[HSE06-D3(BJ)//r2SCAN+rVV10] fluorinated monoclinic HfO2(-111), with 18.3 F per nm², reaction Hf(C2H5)* + F* + C2H6(g) → Hf(C2H5)2* + HF(g) at a top Hf atom (originally bonded to 6 F; already out on the surface, 6.3 Å from its lattice site), in a rebuilt form of the surface, 1.31 nm² cell (remark: not checked against measurements; the surface has many rebuilt forms, and lower ones may exist; the surface is metastable, as it has a lower form): ΔE_uptake of the ligand = 2.35 eV